Computed values

DD-PBE0 on HSE06 geometries predicts that the Hf–N complex (Hf_Zr–N_O) in m-ZrO₂ (charge +2, spin 1/2, on the O site with 3 Zr at a mean 2.09 Å, about C1 symmetry, nucleus: Zr with 7 O at 2.07 to 2.31 Å, 3.15 Å from the atom with the most spin) (remark: the isotropic part is numerically unsure by about 3 MHz; the isotropic part lacks core polarization) has an isotropic ⁹¹Zr HFCC of -12.8 MHz.

RPBE//rev-vdW-DF2 gives the reaction CNH2* → NH2* + C* on Co/Si-terminated CoSi2(110) (remark: not checked against measurements) a reaction energy at infinite separation of the adsorbed species of -0.21 eV.

RPBE//rev-vdW-DF2 gives the reaction Sc(acac)3* → Sc(acac)2* + acac* on Al/Sc-terminated Al3Sc(111) precovered with 4.9 CH3 per nm² (2.03 nm² cell, acac: acetylacetonate) (remark: DFT didn't follow the whole path; it binds differently on the clean surface) a transition-state energy relative to that on the clean surface, both referenced to the gas phase of 2.72 eV.

optB88-vdW//rev-vdW-DF2 gives surface-bound CH₃N(CH₃)CH₂CH₂NCH₂ on aluminum-terminated Ni₂Al₃(101̄1) (remark: the same calculation in rev-vdW-DF2 missed its lab check on binding energies) an adsorption Gibbs free energy ΔG_ads(T, p) at T = 200 °C and p = 10 Pa, harmonic approximation of -1.64 eV, an adsorption Gibbs free energy ΔG_ads(T, p) at T = 300 °C and p = 10 Pa, harmonic approximation of -1.32 eV and an adsorption Gibbs free energy ΔG_ads(T, p) at T = 400 °C and p = 10 Pa, harmonic approximation of -1.00 eV.